Simulation summary

With r²SCAN, we obtain for Pt incorporated on the Sb sublattice in SnSb2Te4 (R-3m) (1 in 8) a calculated E_LUMO − E_HOMO of 0.000 eV. With GGA-PBEsol, we obtain for a neutral missing O atom (4-fold site) in BiRu3O6 (R3) (30-atom cell) a density of states within about 0.4 eV of the Fermi energy of 0.657 states/eV per atom. Calculations on Rh substituting for Ir in IrPt (P4/nmm) (1 in 16) with MS-B86bl (remark: doubtful: the average over energy may be far from the value at the Fermi level itself, and can even change the other way) yield a density of states within about 0.4 eV of the Fermi energy of 1.138 states/eV per atom. Calculations on the (110) face of Fe5GaAl4 (P4/mmm) (8.1 Å film) with HSE (remark: doubtful: it includes the strain energy of another functional's geometry) yield an E_surf of 0.5 J m⁻². With GGA-PBEsol, we obtain for a neutral missing Pt atom in Ti3Pt4Si4 (C2/m) (33-atom cell, from the pure elements) a ΔE_f of 2.0 eV. Calculations on TaCuZn2 (P4mm) with vdW-DF-cx yield a cell volume per atom of 14 Å³ per atom. Calculations on Fe6ZnGe (P4/mmm) with r²SCAN yield a net spin moment of 1.8 μB per atom. With GGA-PBEsol, we obtain for a neutral missing Ta atom (next to 4 C and 2 N) in Ta4WC2N3 (Cm) (30-atom cell, from the pure elements) a ΔE_f of 5.5 eV. Calculations on the (001) surface of Y2Al (Pnma) (18.7 Å film) with mBEEF (remark: doubtful: it includes the strain energy of another functional's geometry) yield an E_surf of 1.2 J m⁻². With HSE, we obtain for Mg incorporated on the Bi sublattice in SrPd2Bi (R-3m) (1 in 8) (remark: doubtful) a density of states within about 0.4 eV of the Fermi energy of 0.353 states/eV per atom. Calculations on a neutral missing Hf atom (site 2 of 2) in Hf3ZrRu4 (Pmmm) (32-atom cell) with r2SCAN+D3(BJ) yield a density of states within about 0.4 eV of the Fermi energy of 0.280 states/eV per atom. Calculations on Zr5TiN6 (C2/m) with HSE12s yield a density of states within about 0.4 eV of the Fermi energy of 0.331 states/eV per atom. Calculations on Co incorporated on the Ir sublattice in IrSn2 (Fm-3m) (1 in 8) with optB86b-vdW (remark: doubtful: it includes the strain energy of another functional's geometry) yield a ΔE_sub of 0.7 eV. With BEEF-vdW, we obtain for Au substituting for Cu in Pd3CuGa2 (C2/c) (1 in 4) a density of states within about 0.4 eV of the Fermi energy of 0.260 states/eV per atom. Calculations on Ge incorporated on the Ga sublattice (site 1 of 2) in AgGa2Se4 (I-4) (1 in 10) with r²SCAN (remark: doubtful: it relaxed to a cell whose proportions differ from the given one's by over 8%) yield a ΔE_sub of 0.2 eV. Calculations on Zr3Ti2N5 (I4/mmm) with HSE yield a density of states within about 0.4 eV of the Fermi energy of 0.343 states/eV per atom. With GGA-PBEsol, we obtain for neutral antisite Pd on the Cu sublattice (next to 8 Cu, 2 Pd and 2 Pt) in PtPdCu6 (P4/mmm) (32-atom cell, from the pure elements) a ΔE_f of 0.2 eV. Calculations on Au substituting for Mg in MgAg2GeO4 (I-4) (1 in 4) with AM05 (remark: doubtful: the moment doesn't fit the electron count, so bands are partly filled on this k-mesh) yield a total magnetic moment per cell of 0.868 μB and a largest single-site spin moment (m_max) of 0.177 μB. Calculations on Au12InSi (R-3) with GGA-PBEsol yield an E_f of 0.0 eV/atom. With r²SCAN, we obtain for the (110) face of RuIr4Co3 (P4/mmm) (7.5 Å film) (remark: doubtful) a work function Φ of 5.0 eV. With HSE06+D3(BJ), we obtain for a neutral missing C atom (3-fold site) in CoC4N2H8O4 (C2/m) (38-atom cell, from the pure elements) (remark: doubtful: it includes the strain energy of another functional's geometry) a ΔE_f of 4.8 eV. With AM05, we obtain for In6Ga4As3P3Sb4 (C222) a calculated bandgap of 0.0 eV. Calculations on Bi2S2Se (Immm) with DFT-LDA (remark: doubtful: it includes the strain energy of another functional's geometry) yield an E_f of -0.3 eV/atom. With GGA-PBEsol, we obtain for the (111) face of VPd3 (Pm-3m) (8.9 Å film) (remark: doubtful: the cell isn't fully relaxed) a density of states within about 0.2 eV of the Fermi energy of 1.097 states/eV per atom, a spin polarisation of the electronic states near the Fermi level of 71.42 % and a largest single-site spin moment (m_max) of 1.075 μB. Calculations on a neutral Zr-on-Sc antisite in ScZrZn2 (Fm-3m) (32-atom cell, from the pure elements) with r²SCAN yield a ΔE_f of 0.0 eV. Calculations on MgSc3Ru2 (P4/mmm) with PET-MAD-S 1.6 (machine-learned potential) yield a cell volume per atom of 19 Å³ per atom. With r²SCAN, we obtain for YSnSi (Fdd2) (remark: doubtful: it includes the strain energy of another functional's geometry) a ΔE_mix vs. I41/amd YSi2 and I41/amd YSn2 of 84.54 meV per atom. With r²SCAN, we obtain for the (010) surface of Cs2AgVS4 (Fddd) (17.4 Å film) an E_vac − E_CBM of 3.6 eV. With GGA-PBEsol, we obtain for a (11-20) slab of Ba3Au (about 14 Å thick, with Ag for the outermost Au) a density of states within about 0.2 eV of the Fermi energy of 1.279 states/eV per atom. Calculations on a neutral missing Al atom (site 2 of 2) in Ga4Al2PAs5 (R3) (48-atom cell, from the pure elements) with DFT-LDA (remark: doubtful: it includes the strain energy of another functional's geometry) yield a ΔE_f of 3.9 eV. With MS-B86bl, we obtain for neutral antisite Y on the Pt sublattice (site 4 of 4) in Y2Pt9Ag (P4/mmm) (24-atom cell, from the pure elements) (remark: doubtful: it includes the strain energy of another functional's geometry) a ΔE_f of -1.7 eV. Calculations on a neutral missing Al atom in Y2Sc3AlN6 (C2) (48-atom cell, from the pure elements) with GGA-PBEsol yield a ΔE_f of 6.7 eV.